Computed values

formula, symmetry, case, method, remark, result
Y2Se3, Fddd, "(001) surface, 6.0 Å film", PBEsol, -, E_vac − E_VBM 4.9 eV
tetragonal Cs4BaSrCd2As4, I-42m, -, rMS-RPBEl, -, volume 39 Å^3/atom
LaPdIn2, -, "(001)-oriented film, approximately 11 Å thick, with Cd on the outermost In sites", r²SCAN, -, work function φ 3.9 eV
monoclinic Y6S3Te5Se, Cm, -, HSE06+D3(BJ), -, computed energy gap 1.9 eV
WAlO4, C2/m, "Se substituting for W, 1 in 6", HSEsol, -, computed widest band gap in the vicinity of the Fermi level 2.398 eV; computed energy gap between occupied and unoccupied states 2.398 eV
rock-salt titanium carbide, -, -, r2SCAN+SOC, -, density of states within about 0.4 eV of the Fermi energy 0.132 states/eV per atom
CoSn, -, "(10-10)-oriented film, approximately 10 Å thick, with Si on the outermost Sn sites", HSE06, -, computed energy gap 0.0 eV
rhombohedral Te2As2S, R-3m, "freestanding sheet, 2-layer slab", r2SCAN+D3(BJ), -, electron affinity (EA) 4.0 eV
Mn2Fe2Co, Fmmm, "(010) surface, 3.9 Å film", PBEsol, -, magnetic moment per atom 1.2 Bohr magnetons per atom
(110)-oriented cubic Co2ZnSi surface, Fm-3m, t_film = 5.9 Å, PBEsol, -, computed energy gap 0.0 eV
Mg3Sc4Cu, P4/mmm, -, r2SCAN+D3(BJ), -, density of states within about 0.2 eV of the Fermi energy 0.912 states/eV per atom
(110)-oriented tetragonal Ru2Rh2NiAl5 surface, P4mm, t_film = 4.2 Å, PET-OMat-S (machine-learned potential), -, surface energy per unit area 2.0 J m⁻²
orthorhombic RbKAu2S2, Amm2, -, HSE06, -, computed widest band gap in the vicinity of the Fermi level 2.967 eV; computed energy gap between occupied and unoccupied states 2.967 eV
hexagonal Hf3Cu4Ge2, P-62m, -, HSE06, doubtful: it includes the strain energy of another functional's geometry, E_f -0.5 eV/atom
Nb5Ru, C2/m, "Ta substituting for Nb (site 1 of 3), 1 in 20", PBEsol, -, density of states within about 0.4 eV of the Fermi energy 0.814 states/eV per atom
(101)-oriented tetragonal V3B2 surface, P4/mbm, t_film = 9.2 Å, HSE06, -, work function φ 3.8 eV